DFT results

According to DFT (r2SCAN), the (110) surface of Ti5Co3Al2 in P4/mmm (4.0 Å film) (remark: doubtful) has a density of states within about 0.2 eV of the Fermi level of 0.618 states/eV per atom, a spin polarisation near the Fermi level of -7.67 % and a largest spin moment on one atom of 1.215 μB.

At the DFT (LDA) level, the intermetallic ScAgZnAl (110) surface in F$\bar{4}$3m, No. 216 (film thickness 4.5 Å) (remark: doubtful: it includes the strain energy of another functional's geometry) shows a surface energy of 1.47 J/m2.